DFT results

| compound | symmetry | case | method | calculated band gap [eV] |
|---|---|---|---|---|
| Fe<sub>2</sub>PtNi | Pmmm, No. 47 | +4.5% biaxial strain in the (010) plane | LDA | 0.00 |
| WSeTe | P-6m2, No. 187 | - | HSE06@PBE | 1.07 |
| Ba<sub>3</sub>ZrTi<sub>2</sub>O<sub>9</sub> | P4/mmm, No. 123 | -2.4% biaxial strain in the (001) plane | PBEsol0 | 4.02 |
| Mg<sub>2</sub>CdZn<sub>3</sub>O<sub>6</sub> | R3, No. 146 | - | HSE03 | 2.71 |